Relaxed structures from a DFT study of MoBr4 adsorbed on Mo(110) precovered with 10.7 Si per nm²

They can include metastable forms and reference structures, such as a clean host or a free molecule. Learned potentials proposed many of the starting structures, and made any amorphous part.

A slab (Br4Mo65Si12), relaxed in rev-vdW-DF2 with the first 32 atoms held:
81
Lattice="10.9074 0 0 -3.6358 10.2836 0 0 0 25" pbc="T T F"
Mo 0 0 6
Mo 2.727 0 6
Mo 5.454 0 6
Mo 8.181 0 6
Mo -0.909 2.571 6
Mo 1.818 2.571 6
Mo 4.545 2.571 6
Mo 7.272 2.571 6
Mo -1.818 5.142 6
Mo 0.909 5.142 6
Mo 3.636 5.142 6
Mo 6.363 5.142 6
Mo -2.727 7.713 6
Mo 0 7.713 6
Mo 2.727 7.713 6
Mo 5.454 7.713 6
Mo 0.909 1.285 8.226
Mo 3.636 1.285 8.226
Mo 6.363 1.285 8.226
Mo 9.089 1.285 8.226
Mo 0 3.856 8.226
Mo 2.727 3.856 8.226
Mo 5.454 3.856 8.226
Mo 8.181 3.856 8.226
Mo -0.909 6.427 8.226
Mo 1.818 6.427 8.226
Mo 4.545 6.427 8.226
Mo 7.272 6.427 8.226
Mo -1.818 8.998 8.226
Mo 0.909 8.998 8.226
Mo 3.636 8.998 8.226
Mo 6.363 8.998 8.226
Mo 8.2 0.004 10.43
Mo -0.901 2.558 10.44
Mo 4.535 2.557 10.433
Mo 7.279 2.561 10.409
Mo 6.37 5.139 10.422
Mo 0.917 5.16 10.444
Mo 2.716 7.716 10.428
Mo 5.463 7.707 10.44
Mo 8.171 7.699 10.444
Mo 2.73 0.015 10.455
Mo 1.812 2.571 10.483
Mo -1.806 5.13 10.494
Mo 3.625 5.139 10.48
Mo -0.014 7.716 10.466
Mo -3.627 10.275 10.506
Mo 1.813 10.282 10.48
Mo 5.499 3.819 12.533
Mo 9.046 1.286 12.622
Mo 0.084 3.82 12.615
Mo 7.194 6.438 12.634
Mo 1.802 6.477 12.623
Mo -1.791 8.969 12.614
Mo 3.705 8.972 12.556
Mo 3.61 1.33 12.662
Mo 6.375 1.313 12.678
Mo 8.194 3.826 12.703
Mo 4.529 6.44 12.7
Mo 0.933 1.287 12.801
Mo 2.753 3.864 12.766
Mo -0.915 6.434 12.766
Mo 0.949 9.017 12.752
Mo 6.359 8.998 12.761
Si -0.941 2.726 14.539
Si -0.852 10.115 14.528
Si 4.641 2.757 14.637
Si 0.639 5.272 14.572
Si -2.543 7.665 14.567
Si 2.745 7.922 14.617
Si 4.281 10.275 14.649
Si 5.851 5.157 14.69
Si 8.272 5.259 14.736
Si 10.344 0.288 14.821
Si 5.292 0.373 14.806
Si 3.216 5.563 14.833
Mo -0.986 6.448 16.194
Br -0.854 9.118 16.728
Br -0.91 3.618 16.785
Br 1.096 6.538 17.636
Br 8.204 6.3 17.997

A slab (Br4Mo65Si12, net moment 1.2 μB), relaxed in rev-vdW-DF2 with the first 32 atoms held:
81
Lattice="10.9074 0 0 -3.6358 10.2836 0 0 0 25" pbc="T T F"
Mo 0 0 6
Mo 2.727 0 6
Mo 5.454 0 6
Mo 8.181 0 6
Mo -0.909 2.571 6
Mo 1.818 2.571 6
Mo 4.545 2.571 6
Mo 7.272 2.571 6
Mo -1.818 5.142 6
Mo 0.909 5.142 6
Mo 3.636 5.142 6
Mo 6.363 5.142 6
Mo -2.727 7.713 6
Mo 0 7.713 6
Mo 2.727 7.713 6
Mo 5.454 7.713 6
Mo 0.909 1.285 8.226
Mo 3.636 1.285 8.226
Mo 6.363 1.285 8.226
Mo 9.089 1.285 8.226
Mo 0 3.856 8.226
Mo 2.727 3.856 8.226
Mo 5.454 3.856 8.226
Mo 8.181 3.856 8.226
Mo -0.909 6.427 8.226
Mo 1.818 6.427 8.226
Mo 4.545 6.427 8.226
Mo 7.272 6.427 8.226
Mo -1.818 8.998 8.226
Mo 0.909 8.998 8.226
Mo 3.636 8.998 8.226
Mo 6.363 8.998 8.226
Mo 2.735 0 10.447
Mo 8.18 0.01 10.434
Mo -0.902 2.56 10.427
Mo 4.548 2.566 10.444
Mo 7.275 2.582 10.442
Mo 0.92 5.142 10.428
Mo 6.361 5.151 10.435
Mo -0.003 7.708 10.44
Mo 2.713 7.716 10.446
Mo 8.171 7.703 10.429
Mo 1.83 2.566 10.456
Mo -1.816 5.141 10.485
Mo 3.639 5.141 10.493
Mo 5.441 7.719 10.472
Mo -3.632 10.275 10.482
Mo 1.823 10.28 10.493
Mo 0.069 3.811 12.545
Mo 9.077 1.331 12.603
Mo 5.493 3.839 12.602
Mo 1.763 6.435 12.608
Mo 7.223 6.46 12.617
Mo -1.791 8.944 12.573
Mo 3.693 8.956 12.622
Mo 3.609 1.328 12.665
Mo 6.394 1.304 12.704
Mo 8.193 3.875 12.726
Mo -0.919 6.409 12.718
Mo 6.351 9.004 12.729
Mo 0.914 1.279 12.765
Mo 2.737 3.863 12.76
Mo 4.541 6.436 12.751
Mo 0.901 8.986 12.775
Si -1.075 10.251 14.495
Si 8.071 0.041 14.589
Si 4.715 2.622 14.611
Si -0.996 2.846 14.62
Si 0.63 5.114 14.619
Si 6.25 5.12 14.62
Si 2.64 7.809 14.608
Si 8.087 7.869 14.608
Si 5.249 0.185 14.685
Si 3.056 5.457 14.841
Si 8.651 5.492 14.827
Si 10.403 0.456 14.85
Mo 5.065 1.479 16.815
Br -0.966 10.25 16.817
Br 7.125 2.773 17.094
Br 3.56 3.233 17.645
Br 2.445 9.679 17.732

A slab (Br4Mo65Si12, net moment 0.8 μB), relaxed in rev-vdW-DF2 with the first 32 atoms held:
81
Lattice="10.9074 0 0 -3.6358 10.2836 0 0 0 25" pbc="T T F"
Mo 0 0 6
Mo 2.727 0 6
Mo 5.454 0 6
Mo 8.181 0 6
Mo -0.909 2.571 6
Mo 1.818 2.571 6
Mo 4.545 2.571 6
Mo 7.272 2.571 6
Mo -1.818 5.142 6
Mo 0.909 5.142 6
Mo 3.636 5.142 6
Mo 6.363 5.142 6
Mo -2.727 7.713 6
Mo 0 7.713 6
Mo 2.727 7.713 6
Mo 5.454 7.713 6
Mo 0.909 1.285 8.226
Mo 3.636 1.285 8.226
Mo 6.363 1.285 8.226
Mo 9.089 1.285 8.226
Mo 0 3.856 8.226
Mo 2.727 3.856 8.226
Mo 5.454 3.856 8.226
Mo 8.181 3.856 8.226
Mo -0.909 6.427 8.226
Mo 1.818 6.427 8.226
Mo 4.545 6.427 8.226
Mo 7.272 6.427 8.226
Mo -1.818 8.998 8.226
Mo 0.909 8.998 8.226
Mo 3.636 8.998 8.226
Mo 6.363 8.998 8.226
Mo 2.75 0.013 10.425
Mo 8.191 0.014 10.428
Mo -0.911 2.573 10.433
Mo 0.913 5.129 10.441
Mo -0.002 7.702 10.41
Mo 2.726 7.696 10.425
Mo 8.171 7.712 10.421
Mo 1.829 2.564 10.451
Mo 4.544 2.565 10.48
Mo 7.257 2.578 10.476
Mo 3.648 5.125 10.507
Mo 6.359 5.148 10.453
Mo 9.084 5.137 10.487
Mo 5.448 7.706 10.46
Mo 1.826 10.278 10.49
Mo 7.271 10.278 10.469
Mo -1.745 8.984 12.519
Mo 9.08 1.304 12.602
Mo 0.027 3.817 12.623
Mo 1.754 6.418 12.601
Mo 7.252 6.485 12.619
Mo 3.71 8.958 12.591
Mo 0.928 1.299 12.698
Mo 3.606 1.322 12.71
Mo 5.5 3.839 12.685
Mo 2.704 3.858 12.747
Mo 8.193 3.894 12.735
Mo -0.912 6.451 12.682
Mo 0.931 8.964 12.69
Mo 6.405 1.261 12.758
Mo 4.57 6.44 12.758
Mo 6.39 9.026 12.766
Si 2.685 7.81 14.48
Si 7.995 0.053 14.593
Si 9.807 2.686 14.617
Si 6.315 5.174 14.632
Si -2.734 7.99 14.595
Si 2.21 0.022 14.694
Si 4.977 2.469 14.681
Si 0.665 5.158 14.669
Si 4.646 0.068 14.769
Si 10.512 0.401 14.825
Si 3.125 5.378 14.751
Si 8.704 5.635 14.829
Mo 6.394 0.864 16.317
Br 8.027 2.785 16.609
Br 2.627 8.486 16.75
Br 4.418 2.929 16.922
Br 6.407 0.647 18.822

A slab (Br4Mo65Si12, net moment 0.9 μB), relaxed in rev-vdW-DF2 with the first 32 atoms held:
81
Lattice="10.9074 0 0 -3.6358 10.2836 0 0 0 25" pbc="T T F"
Mo 0 0 6
Mo 2.727 0 6
Mo 5.454 0 6
Mo 8.181 0 6
Mo -0.909 2.571 6
Mo 1.818 2.571 6
Mo 4.545 2.571 6
Mo 7.272 2.571 6
Mo -1.818 5.142 6
Mo 0.909 5.142 6
Mo 3.636 5.142 6
Mo 6.363 5.142 6
Mo -2.727 7.713 6
Mo 0 7.713 6
Mo 2.727 7.713 6
Mo 5.454 7.713 6
Mo 0.909 1.285 8.226
Mo 3.636 1.285 8.226
Mo 6.363 1.285 8.226
Mo 9.089 1.285 8.226
Mo 0 3.856 8.226
Mo 2.727 3.856 8.226
Mo 5.454 3.856 8.226
Mo 8.181 3.856 8.226
Mo -0.909 6.427 8.226
Mo 1.818 6.427 8.226
Mo 4.545 6.427 8.226
Mo 7.272 6.427 8.226
Mo -1.818 8.998 8.226
Mo 0.909 8.998 8.226
Mo 3.636 8.998 8.226
Mo 6.363 8.998 8.226
Mo 2.736 0.006 10.447
Mo 8.186 -0.001 10.448
Mo 1.82 2.556 10.434
Mo 4.544 2.569 10.409
Mo 7.285 2.566 10.423
Mo 10 2.559 10.422
Mo 0.911 5.148 10.421
Mo 6.367 5.161 10.437
Mo 8.171 7.706 10.448
Mo -1.816 5.145 10.479
Mo 3.629 5.149 10.475
Mo -0.009 7.72 10.462
Mo 2.723 7.707 10.46
Mo 5.441 7.721 10.485
Mo -3.63 10.27 10.503
Mo 1.834 10.272 10.497
Mo 0.051 3.806 12.541
Mo 5.501 3.834 12.518
Mo 3.618 1.347 12.622
Mo 9.067 1.323 12.616
Mo 1.757 6.415 12.624
Mo 7.221 6.449 12.631
Mo -1.77 8.965 12.619
Mo 0.913 1.285 12.75
Mo 6.385 1.316 12.701
Mo 2.713 3.854 12.693
Mo 8.175 3.857 12.708
Mo -0.912 6.394 12.744
Mo 3.695 8.961 12.664
Mo 4.545 6.404 12.797
Mo 0.922 9.005 12.758
Mo 6.359 8.995 12.777
Si 2.673 7.743 14.536
Si 2.679 0.007 14.554
Si 7.988 0.112 14.633
Si -0.988 2.839 14.627
Si 4.436 2.943 14.638
Si 0.71 5.041 14.631
Si 6.211 5.017 14.612
Si -2.606 7.745 14.569
Si 5.108 0.514 14.735
Si 10.401 0.454 14.841
Si 3.129 5.253 14.828
Si 8.624 5.291 14.826
Mo 0.211 10.132 16.744
Br 2.123 8.123 16.815
Br -1.398 8.194 16.941
Br 2.126 1.486 17.415
Br 5.615 1.167 17.888
